Compound; Space group; Case; Functional; Remark; Result
cesium potassium vanadium bromide Cs2KVBr6; Fm-3m; keeping the Cs2KVCl6 lattice; DFT-PBEsol; -; "spin polarisation near the Fermi level 100 %; largest spin moment on one atom 1.818 μB"
Mn2CoS2O4; Cm; +0.8% uniaxial strain along [010]; r2SCAN+rVV10; doubtful; spin polarisation near the Fermi level -35.16 %
Ru-Pd compound RuPd8; I4/mmm; -; DFT-r2SCAN; -; "spin polarisation near the Fermi level -42.42 %; shear modulus (Hill average) 69.12 GPa; Young's modulus (Hill average) 184.4 GPa; elastic constant C11 294.8 GPa; elastic constant C12 103.5 GPa; elastic constant C13 156.9 GPa"
Fe-Pt-Ag compound FePt6Ag; P4/mmm; -; SCAN; -; "spin polarisation near the Fermi level -4.57 %; largest spin moment on one atom 3.498 μB"